| compound | symmetry | system | theory | result |
|---|---|---|---|---|
| trigonal AuIn2SnBi | No. 156 | (11-20) slab, 6.8 Å slab | DFT (LDA) | density of states within about 0.2 eV of the Fermi level 0.402 states/eV per atom |
| hexagonal CaNi3Si2 | No. 191 | Zr substituting for Ca, on 1 of 6 sublattice sites | SevenNet-0 (machine-learned potential) | substitution energy -0.6 eV |
| HfCrCo | Amm2 | Mn substituting for Co (next to 2 Co, 4 Cr and 6 Hf), 1 in 12 | DFT-PBEsol | substitution energy 0.2 eV |
| orthorhombic Co2Cu5 | No. 71 | - | DFT-PBEsol | density of states within about 0.2 eV of the Fermi level 1.013 states/eV per atom; spin polarisation near the Fermi level -65.23 %; shear modulus (Hill average) 69.21 GPa; Young's modulus (Hill average) 184.4 GPa; largest spin moment on one atom 1.477 μB; Poisson's ratio (Hill average) 0.332 |